PbZnS2 in Pmn2_1, no. 31, 1 GPa by DFT (r2SCAN) -> minimum optical phonon frequency ω_min at the Γ point (imaginary modes negative) 19.57 cm-1